When Zn substituting for Au in YAu2 [I4/mmm] (1 in 18) is calculated with r²SCAN+D3(BJ)+SOC, the electronic density of states near the Fermi level (within about 0.4 eV) is 0.348 states/eV per atom.
When a H_i^{0} center in Sr5Sn3 [No. 69] (32-atom host supercell) is calculated with r2SCAN meta-GGA, the theoretical energy of the lowest unoccupied state relative to the highest occupied state is 0.000 eV.
When V substituting for W in a sheet of WOF3 (1 in 4) is calculated with N12, the work function is 6.38 eV.
When InAl3As3Sb [No. 156] is calculated with DFT (PBEsol), the hole effective mass mh* harmonically averaged over directions is 0.179 m₀, the polycrystalline shear modulus in the Voigt-Reuss-Hill approximation is 31.46 GPa, the Hill-averaged Young's modulus is 80.72 GPa, the stiffness matrix element C11 is 107.4 GPa and the stiffness matrix element C12 is 42.95 GPa.
We ran HSE06 hybrid DFT on a Pb_W center (site 2 of 2) in Ti3Nb2W2N7 [No. 156] (doped with 12.5% lead) and found that its electronic density of states near the Fermi level (within about 0.4 eV) is 0.272 states/eV per atom.
We ran r2SCAN meta-GGA on the CaNi2Cu4 (101) surface [No. 139] (thickness t = 7.6 Å) and found that its work function is 4.56 eV.
When a N_i^{0} center in La3PdAl3Si2 [No. 157] (27-atom host supercell) is calculated with optB86b-vdW, the electronic density of states near the Fermi level (within about 0.4 eV) is 0.460 states/eV per atom.
When a Li_Pd center in SrRhPdP2 [No. 119] (substitution level 1/5) is calculated with HSE06 hybrid DFT (remark: doubtful: it includes the strain energy of another functional's geometry), the substitution energy is -0.07 eV.
We ran PBEsol+SOC on a slab cut parallel to the (001) plane of Cr2ZrS4 (≈11-Å-thick layer with the outermost S substituted by O, indices in the ordered crystal's lattice basis) and found that its work function is 5.20 eV.
When In2GaP2Sb [Cm] is calculated with SevenNet-l3i5 (machine-learned potential), the polycrystalline shear modulus in the Voigt-Reuss-Hill approximation is 27.46 GPa, the Hill-averaged Young's modulus is 70.21 GPa, the isotropic Poisson ratio (VRH) is 0.278, the empirically predicted hardness HV is 4.146 GPa, the polycrystalline longitudinal elastic wave velocity vl is 4.284 km/s and the vt (polycrystal) is 2.374 km/s.
We ran DFT (PBEsol) on a V_C^{0} center (next to 6 Hf) in Hf3ZrC2Sn2 [No. 156] (32-atom host supercell) and found that its electronic density of states near the Fermi level (within about 0.4 eV) is 0.431 states/eV per atom.
We ran HSE06 hybrid DFT on a Re_W center (site 2 of 2) in TaW3Mo4 [No. 47] (substitution level 1/12) and found that its electronic density of states near the Fermi level (within about 0.4 eV) is 0.362 states/eV per atom.